- YAP (AlO3Y), temperature: 600: r²SCAN lattice thermal conductivity along [001] at 600 K obtained by solving the BTE with r2SCAN force constants 6.15 W m-1 K-1